copper aluminum germanide (Cu$_{9}$Al$_{3}$Ge) (space group P$\bar{4}$3m) by r2SCAN => imaginary part of the interband dielectric function averaged over 800–2500 nm 64.3, volume-normalized absorption cross-section of a small spherical particle in water, averaged over λ = 700–1350 nm 3.0 μm² per μm³, volume-normalized absorption cross-section of a small spherical particle in water, averaged over λ = 400–700 nm 14.0 μm² per μm³
SnSbAs (space group P4/nmm) by r2SCAN+rVV10 => imaginary part of the interband dielectric function averaged over 800–2500 nm 90.4, volume-normalized absorption cross-section of a small spherical particle in water, averaged over λ = 700–1350 nm 1.6 μm² per μm³, volume-normalized absorption cross-section of a small spherical particle in water, averaged over λ = 400–700 nm 5.4 μm² per μm³
In$_{4}$GeTe$_{5}$ (space group I4/m) by r2SCAN+rVV10 => imaginary part of the interband dielectric function averaged over 800–2500 nm 24.9, volume-normalized absorption cross-section of a small spherical particle in water, averaged over λ = 700–1350 nm 9.2 μm² per μm³, volume-normalized absorption cross-section of a small spherical particle in water, averaged over λ = 400–700 nm 11.3 μm² per μm³
Sc-Ag-In compound ScAg$_{3}$In$_{2}$ (space group P6$_{3}$/mmc) by r2SCAN => imaginary part of the interband dielectric function averaged over 800–2500 nm 35.6, volume-normalized absorption cross-section of a small spherical particle in water, averaged over λ = 700–1350 nm 5.7 μm² per μm³, volume-normalized absorption cross-section of a small spherical particle in water, averaged over λ = 400–700 nm 17.0 μm² per μm³
Sc$_{4}$CN$_{3}$ (space group Pm$\bar{3}$m) by r2SCAN => imaginary part of the interband dielectric function averaged over 800–2500 nm 7.9, volume-normalized absorption cross-section of a small spherical particle in water, averaged over λ = 700–1350 nm 17.2 μm² per μm³, volume-normalized absorption cross-section of a small spherical particle in water, averaged over λ = 400–700 nm 17.2 μm² per μm³
magnesium titanium nitride (Mg$_{2}$Ti$_{8}$N$_{11}$) (space group P$\bar{1}$) by r2SCAN => imaginary part of the interband dielectric function averaged over 800–2500 nm 12.4, volume-normalized absorption cross-section of a small spherical particle in water, averaged over λ = 700–1350 nm 13.4 μm² per μm³, volume-normalized absorption cross-section of a small spherical particle in water, averaged over λ = 400–700 nm 11.7 μm² per μm³
indium tin antimonide (InSnSb$_{9}$) (space group R3m) by r2SCAN+rVV10 => imaginary part of the interband dielectric function averaged over 800–2500 nm 97.1, volume-normalized absorption cross-section of a small spherical particle in water, averaged over λ = 700–1350 nm 1.7 μm² per μm³, volume-normalized absorption cross-section of a small spherical particle in water, averaged over λ = 400–700 nm 6.6 μm² per μm³
Ta-V-Tc compound TaVTc$_{2}$ (space group Fm$\bar{3}$m) by r2SCAN => imaginary part of the interband dielectric function averaged over 800–2500 nm 49.7, volume-normalized absorption cross-section of a small spherical particle in water, averaged over λ = 700–1350 nm 2.6 μm² per μm³, volume-normalized absorption cross-section of a small spherical particle in water, averaged over λ = 400–700 nm 8.3 μm² per μm³
lanthanum neodymium oxide (La$_{4}$NdO$_{3}$) (space group P6$_{3}$/mmc) by r2SCAN => imaginary part of the interband dielectric function averaged over 800–2500 nm 38.0, volume-normalized absorption cross-section of a small spherical particle in water, averaged over λ = 700–1350 nm 8.2 μm² per μm³, volume-normalized absorption cross-section of a small spherical particle in water, averaged over λ = 400–700 nm 33.9 μm² per μm³